DFT results

AsIn (F4̄3m), glide on (111) with slip vector 1/6[112̄], in the glide set, beside an intrinsic fault, as in twinning / PBEsol on r2SCAN geometries (remark: not checked against measurements) / unstable stacking fault energy (relaxed only along the normal, relative to the perfect crystal): 1045 mJ/m² / fault energy after the whole slip (relaxed only along the normal, relative to the perfect crystal): 33.4 mJ/m²
AsB (F4̄3m), glide on (111) with slip vector 1/6[112̄], in the glide set, under 3% compressive strain along the plane's normal, counting the work against that constant stress / DFT (r2SCAN) (remark: not checked against measurements) / unstable stacking fault energy (relaxed only along the normal): 2696 mJ/m² / fraction of the slip at the energy's maximum (relaxed only along the normal): 0.5 / greatest restoring stress (relaxed only along the normal): 46.29 GPa / fault energy after the whole slip (relaxed only along the normal): 120 mJ/m²
NiSi₂ (Fm3̄m), glide on (111) with slip vector 1/2[11̄0], between atomic planes 1.55 Å apart, under 3% compressive strain along the plane's normal, counting the work against that constant stress / RPBE on r2SCAN geometries (remark: not checked against measurements) / unstable stacking fault energy (also relaxed sideways): 1038 mJ/m²
Ru (P6₃/mmc), glide on (112̄2) with slip vector 1/3[1̄1̄23] / RPBE on r2SCAN geometries (remark: not checked against measurements) / unstable stacking fault energy (relaxed only along the normal): 2259 mJ/m²
Ge (Fd3̄m), glide on (111) with slip vector 1/2[11̄0], in the shuffle set, with 10×10²⁰ free holes per cm³ / PBEsol on r2SCAN geometries (remark: not checked against measurements) / unstable stacking fault energy (also relaxed sideways): 1155 mJ/m²
CSi (P6₃mc), glide on (0001) with slip vector 1/3[1̄100], 4H polytype, in the glide set, under 3% compressive strain along the plane's normal, counting the work against that constant stress / LDA on r2SCAN geometries (remark: not checked against measurements) / unstable stacking fault energy (relaxed only along the normal): 3339 mJ/m² / fault energy after the whole slip (relaxed only along the normal): 25.3 mJ/m²
AuCu₃ (Pm3̄m), glide on (111) with slip vector 1/6[112̄], between atomic planes 2.19 Å apart, under 2% compressive biaxial strain in the plane / PBEsol on r2SCAN geometries (remark: not checked against measurements) / unstable stacking fault energy (relaxed only along the normal): 180 mJ/m² / fault energy after the whole slip (relaxed only along the normal): 154 mJ/m²
B₂Zr (P6/mmm), glide on (011̄1) with slip vector 1/3[21̄1̄0], between atomic planes 1.45 Å apart / DFT (r2SCAN) (remark: not checked against measurements) / unstable stacking fault energy (also relaxed sideways): 2960 mJ/m² / fraction of the slip at the energy's maximum (also relaxed sideways): 0.33
Be (P6₃/mmc), glide on (0001) with slip vector 1/3[11̄00] / RPBE on r2SCAN geometries (remark: not checked against measurements) / unstable stacking fault energy (relaxed only along the normal): 804 mJ/m² / fault energy after the whole slip (relaxed only along the normal): 502 mJ/m²
Ga2O3 (C2/m), slip by [010] on (001), between atomic planes 0.72 Å apart, axes b < c < a / DFT (r2SCAN) (remark: not checked against measurements) / unstable stacking fault energy (also relaxed sideways): 520 mJ/m² / fraction of the slip at the energy's maximum (also relaxed sideways): 0.5
Mg (P63/mmc), slip by 1/3[-1-123] on (11-22) / LDA on r2SCAN geometries (remark: not checked against measurements) / unstable stacking fault energy (also relaxed sideways): 406 mJ/m²
SeZn (F4̄3m), glide on (111) with slip vector 1/2[11̄0], in the shuffle set, under 2% compressive biaxial strain in the plane / LDA on r2SCAN geometries (remark: not checked against measurements) / unstable stacking fault energy (relaxed only along the normal): 816 mJ/m²
BP (F4̄3m), glide on (111) with slip vector 1/2[11̄0], in the glide set / LDA on r2SCAN geometries (remark: not checked against measurements) / unstable stacking fault energy (also relaxed sideways): 2837 mJ/m²
Al (Fm3̄m), glide on (111) with slip vector 1/6[112̄], under 2% tensile biaxial strain in the plane / DFT (r2SCAN) (remark: not checked against measurements) / unstable stacking fault energy (relaxed only along the normal): 222 mJ/m² / fraction of the slip at the energy's maximum (relaxed only along the normal): 0.62 / greatest restoring stress (relaxed only along the normal): 3.45 GPa / fault energy after the whole slip (relaxed only along the normal): 159 mJ/m²
Pt₃Ti (Pm3̄m), glide on (111) with slip vector 1/6[112̄], between atomic planes 2.26 Å apart / RPBE on r2SCAN geometries (remark: not checked against measurements; the energy rises all the way to the end) / unstable stacking fault energy (relaxed only along the normal): 532 mJ/m²
AlCTi₂ (P6₃/mmc), glide on (0001) with slip vector 1/3[112̄0], between atomic planes 2.28 Å apart / RPBE on r2SCAN geometries (remark: not checked against measurements) / unstable stacking fault energy (relaxed only along the normal): 1335 mJ/m²